| Crystal | Space group | Case | Functional | RMS displacement of Rb along one axis at 298 K (r2SCAN) [Å] |
|---|---|---|---|---|
| CsRb2Ag3Bi2 | R3m | element: Rb | r2SCAN, harmonic | 0.239 |